Simulation summary

alpha-Al2O3 [R-3c], Ge on Al's site, charge 0, spin 1/2, about C3 symmetry
functional: HSE06
remark: this charge is never the stable one
total net spin on aluminum atoms: 0.02 electrons
total net spin on germanium atoms: 0.39 electrons
total net spin on oxygen atoms: 0.59 electrons